## hexagonal CsBe3MnF9 (P-6c2)
PBE+U results
magnetic moment per atom: 0.36 μB/atom